Simulation summary

a-CaMgSi₂O₆, reaction Mg-O + NH3 → Mg-NH2 + H-O of one molecule with one Mg-O bond, at one 1.96 Å bond picked as typical, with the attacked Mg bonded to 4 O, and the leaving O to 1 Si, 1 Mg and 1 Ca at angles of 104° and 127° to the bond, at the transition state by r2SCAN+rVV10 (remark: a learned potential made the glass; other bonds change too; the attacked bond doesn't fully break) → atoms-in-molecules (AIM) charge on the Mg undergoing attack 1.69 e, Bader charge of the leaving oxygen -1.48 e, q_Bader(N of the molecule) -1.56 e, AIM charge on the hydrogen atom being transferred 0.62 e